Formula & System & Theory & Remark & Solution energy (taking up corundum and giving off rutile GeO2) [eV per Al] & Change on doping in the vacuum-level step (face near the dopants minus far face) [eV] \\
\hline
free-standing rutile (P42/mnm) GeO2(110) slab with 6 cation layers & 2×1 cell, bare, doped with 2 Al for Ge and 1 O vacancy per 36 Å² cell, dopants in the outermost cation layer & r²SCAN on r²SCAN+rVV10 geometries & not checked against measurements & 0.236 & -0.73 \\